First-principles data

Formula & System & Method & Remark & Result \\
\hline
reaction N2* → 2 N* on Al/Cu-terminated θ-CuAl2(101) & - & r2SCAN+rVV10//rev-vdW-DF2 & not checked against measurements; the surface itself rearranges & reaction energy (each species adsorbed separately) -2.51 eV \\
reaction SiI$_{3}$OCH(CH$_{2}$N(CH$_{3}$)$_{2}$)(CH$_{3}$)* → dmap* + SiI$_{3}$* on Ni/Si-terminated NiSi(010) (axes b < a < c) & dmap: 1-dimethylamino-2-propoxide & rev-vdW-DF2 & not checked against measurements; the surface itself rearranges; an adsorbate has partly split & reaction energy (each species adsorbed separately) -1.57 eV \\
the reaction O2* → 2 O* on Rh(211) precovered with 7.5 O per nm² & 1.07 nm² cell & optB88-vdW//rev-vdW-DF2 & not checked against measurements; an adsorbed state may be short-lived & reaction energy (each species adsorbed separately) -1.38 eV \\
reaction ZrCp2Cl2* + AlI3* → ZrCp2Cl* + AlClI3* on Al-terminated D023-ZrAl3(110) & - & optB88-vdW//rev-vdW-DF2 & this method puts whole depositions too far uphill & reaction energy (each species adsorbed separately) 0.47 eV \\
elementary step CHCHCC* + * → C$_{2}$H$_{2}$* + C2* on Al-terminated Ni$_{2}$Al$_{3}$(10$\bar{1}$1) & - & r2SCAN+rVV10//rev-vdW-DF2 & not checked against measurements & reaction energy (each species adsorbed separately) 0.31 eV \\
otherwise adsorbate-free InSb(110) surface & reaction Cl* + H* → HCl(g) (recombinative desorption) at two bonded surface atoms (In-Cl and Sb-H), cell cross-section 1.80 nm² parallel to the surface & RPBE//r2SCAN+rVV10 & not checked against measurements & reaction energy (to the separated products) 0.51 eV; reaction energy (to the adsorbed products, before desorption) 0.45 eV; desorption energy of the gaseous product 0.06 eV \\
amorphous Si2N2O with 1.7 NH2, 3.4 OH and 3.4 NH per nm² & etch step (*NH)2(*O)SiF + HF(g) → (*NH)(*O)SiF2 + *NH2 (HF breaking the Si-N back bond, with a neighbouring group of the surface as the proton's relay), at a site where one Si atom starts bonded to F at 1.59, O at 1.64, N at 1.69, N at 1.71 Å, 1.18 nm² cell & ωB97M-V//r2SCAN+rVV10 & not checked against measurements; its edge-sharing tetrahedra may be unusually reactive; one patch of a glass that a learned potential made; one site of one small amorphous model; the surface is metastable, as it has a lower form & reaction energy (from the separated reactants to the product) -1.29 eV \\
surface step AlH$_{3}$Cl* + Cu* → AlH$_{2}$Cl* + CuH* on the Al/Cu-terminated (001) surface of η2-CuAl, indexed with axes b < c < a & - & optB88-vdW//rev-vdW-DF2 & this method puts whole depositions too far uphill & reaction energy (each species adsorbed separately) -0.24 eV \\
reaction W(C6H6)* → W(cyclo[CCHCHCHCHCH])* + H* on W(110) & - & RPBE//rev-vdW-DF2 & this method puts whole depositions too far uphill; an adsorbate's ring lies on the surface, and has nearly left its metal & reaction energy (each species adsorbed separately) -0.56 eV \\
reaction SiH$_{3}$Cl* → SiH$_{2}$Cl* + H* on Si-terminated NbSi$_{2}$(10$\bar{1}$2) precovered with 7.8 CH$_{3}$ per nm² & 1.53 nm² of surface per periodic cell & RPBE//rev-vdW-DF2 & not checked against measurements; the surface itself rearranges; the layer rearranges into a higher form than its reference, and a lower one may exist; may include a further rebuilding of the surface & reaction energy (each species adsorbed separately) -0.50 eV \\
(100) surface of LiF & ligand transfer F* + Al(NMe2)3 → NMe2* + AlF(NMe2)2, which hands NMe2 to a top Li atom (originally bonded to 5 F), simulation cell with a 1.18 nm² cross-section parallel to the surface & r2SCAN+rVV10 & not checked against measurements; a surface atom is also pulled from its site; the product has a lower form & reaction energy (from the separated reactants to the separated products) 2.77 eV; desorption energy of the gaseous product 2.07 eV \\
the reaction SiI2* → SiI* + I* on Si-terminated hexagonal MoSi2(10-11) & - & rev-vdW-DF2 & not checked against measurements; the surface itself rearranges & reaction energy (each species adsorbed separately) -0.61 eV \\
reaction N$_{2}$H$_{4}$* → NH$_{2}$NH* + H* on Ir(111) precovered with 1.9 hfac per nm² & 1.61 nm² cell, hfac: hexafluoroacetylacetonate & rev-vdW-DF2 & not checked against measurements & reaction energy (each species adsorbed separately) 0.09 eV \\
H$_{2}$O(ads) → OH(ads) + H(ads) on Mo(110) at a N(CH$_{3}$)$_{2}$ precoverage of 4.5 nm⁻² & 1.12 nm² of surface per periodic cell & optB88-vdW//rev-vdW-DF2 & not checked against measurements & reaction energy (each species adsorbed separately) -1.46 eV \\
otherwise adsorbate-free GaN(10$\bar{1}$0) surface & reaction Al(CH3)2* + H* → AlCH3* + CH4(g) (elimination from an adsorbed fragment; the group's CH3 leaves with the other site's H) at two bonded surface atoms (Ga-H and N-Al(CH3)2), cell cross-section 1.32 nm² parallel to the surface & r2SCAN+rVV10 & not checked against measurements; the initial surface has a lower form; the surface rearranged as it relaxed & reaction energy (to the separated products) 1.02 eV; reaction energy (to the adsorbed products, before desorption) 0.74 eV \\
a-Si$_{3}$N$_{4}$ with 4.3 NH$_{2}$/nm² and 4.3 NH/nm² & etch step (*N)SiF3 + HF(g) → *NH + SiF4(g) (HF breaking the last Si-N back bond, with a neighbouring group of the surface as the proton's relay; once the site has reacted with 2 HF; the site also has a dative bond to *NH2), pentacoordinate Si, starting bonds 1.61/1.61/1.63 Å to F and 1.73/2.15 Å to N, dissociation of the 1.73 Å bond, 1.16 nm² per cell & r2SCAN+rVV10 & not checked against measurements; its edge-sharing tetrahedra may be unusually reactive; one patch of a glass that a learned potential made; one site of one small amorphous model; the surface is metastable, as it has a lower form & reaction energy (from the separated reactants to the separated products) -0.49 eV; reaction energy (from the separated reactants to the adsorbed products, before desorption) -1.18 eV; desorption energy of the gaseous product 0.69 eV \\